First-principles data

formula; space group; system; functional; result
Mg3VRh4; R-3m; (10-10) surface, 6.2 Å film; hybrid DFT (HSE06); work function 3.99 eV
PrLiIn5; P4/mmm; -; HSE12s; calculated band gap 0.00 eV
MgY3Cu8; Cm; neutral vacancy on the Cu sublattice (site 4 of 4), 36-atom cell; DFT (r2SCAN); "mean outward shift of the defect site's first shell of neighbours 0.009 Å; largest shift of a host atom 0.225 Å"
LaAuS2; Pbcm; neutral Cu interstitial defect, 32-atom cell, from the pure elements; r2SCAN+D3(BJ)-ATM; defect formation energy 1.59 eV